First-principles data

With r2SCAN+rVV10, we obtain for a tetragonal P4mm KNbO₃(001) ferroelectric capacitor with V(001) electrodes under short-circuit boundary conditions (17 cation planes thick, ending in NbO2, bcc V strained to fit the film, abrupt single-domain model) (remark: not checked against measurements; the electrode is strained by up to 5.8%; sensitive to spin; carriers spilled into the film in r2SCAN+rVV10, so barriers and fields reflect a pinned band edge, not the interface) an electric displacement field in the film's middle of 27.6 μC/cm².

With r2SCAN+rVV10, we obtain for a short-circuited capacitor of tetragonal P4mm KNbO₃(001) with TiC(001) electrodes (16 cation planes thick, ending in NbO2 below and KO above, rock-salt TiC strained to fit the film, abrupt single-domain model, polarized away from the top interface) (remark: not checked against measurements; the electrode is strained by up to 8.1%; sensitive to the k-mesh; carriers spilled into the film in r2SCAN+rVV10, so barriers and fields reflect a pinned band edge, not the interface) an electric displacement field in the film's middle of 15.6 μC/cm².

Calculations on a zero-bias junction of w-AlN(0001) with Ti-terminated TiN(111) on both sides (12 cation planes thick, rock-salt TiN strained to fit the film, abrupt single-domain model) with r2SCAN+rVV10 (remark: not checked against measurements; sensitive to spin) yield an electric displacement field in the film's middle of 136.4 μC/cm².

With r2SCAN+rVV10, we obtain for a shorted capacitor of tetragonal (P4mm) BaTiO3 (001) between SrO-ended SrRuO3(001) electrodes (17 cation planes thick, ending in TiO2, at -2% biaxial strain, cubic perovskite SrRuO3 strained to fit the film, abrupt single-domain model) (remark: not checked against measurements; sensitive to spin; a band edge is near the Fermi level in r2SCAN+rVV10, so carriers may spill into the film) an electric displacement field in the film's middle of 33.2 μC/cm².

Calculations on a shorted SrVO₃(001)/KNbO₃(001)/SrVO₃(001) MFM stack (tetragonal P4mm ferroelectric, SrO electrode termination) (17 cation planes thick, ending in NbO2, cubic perovskite SrVO3 strained to fit the film, abrupt single-domain model) with r2SCAN+rVV10 (remark: not checked against measurements; sensitive to the k-mesh; carriers spilled into the film in r2SCAN+rVV10, so barriers and fields reflect a pinned band edge, not the interface) yield an electric displacement field in the film's middle of 25.8 μC/cm².

Calculations on a short-circuited capacitor of tetragonal P4mm PbTiO₃(001) with TiN(001) electrodes (17 cation planes thick, ending in TiO2, rock-salt TiN strained to fit the film, abrupt single-domain model) with r2SCAN+rVV10 (remark: not checked against measurements; the electrode is strained by up to 8.1%; sensitive to the k-mesh; carriers spilled into the film in r2SCAN+rVV10, so barriers and fields reflect a pinned band edge, not the interface) yield an electric displacement field in the film's middle of 78.9 μC/cm².

With r2SCAN+rVV10, we obtain for a shorted SrRuO₃(001)/KNbO₃(001)/SrRuO₃(001) MFM stack (tetragonal P4mm ferroelectric, RuO₂ electrode termination) (17 cation planes thick, ending in KO, cubic perovskite SrRuO3 strained to fit the film, abrupt single-domain model) (remark: not checked against measurements; sensitive to spin) an electric displacement field in the film's middle of 25.3 μC/cm².

Calculations on a wurtzite AlN(0001) capacitor with N-terminated WN(0001) electrodes under short-circuit boundary conditions (8 cation planes thick, NiAs-type WN strained to fit the film, abrupt single-domain model) with r2SCAN+rVV10 (remark: not checked against measurements; an electrode reconstructed; sensitive to spin) yield an electric displacement field in the film's middle of 135.5 μC/cm².

Calculations on a short-circuited Pd(111)/wurtzite ZnO(0001)/Pd(111) capacitor (8 cation planes thick, fcc Pd strained to fit the film, abrupt single-domain model) with r2SCAN+rVV10 (remark: not checked against measurements; sensitive to spin; a band edge is near the Fermi level in r2SCAN+rVV10, so carriers may spill into the film) yield an electric displacement field in the film's middle of 85.9 μC/cm².

With r2SCAN+rVV10, we obtain for a shorted SrMoO₃(001)/KNbO₃(001)/SrMoO₃(001) MFM stack (tetragonal P4mm ferroelectric, SrO electrode termination) (17 cation planes thick, ending in NbO2, cubic perovskite SrMoO3 strained to fit the film, abrupt single-domain model) (remark: not checked against measurements; sensitive to the k-mesh; carriers spilled into the film in r2SCAN+rVV10, so barriers and fields reflect a pinned band edge, not the interface; rough, as the potential in the film isn't linear) an electric displacement field in the film's middle of 10.4 μC/cm².